Simulation summary

## HfB₂ (space group No. 191), V_Hf–F complex, F with 6 B and 2 Hf neighbors
r²SCAN results
shortest F-B distance: 2.08 Å
shortest F-Hf distance: 2.19 Å
distance of F from the nearest ideal Hf site (a vacated one): 1.10 Å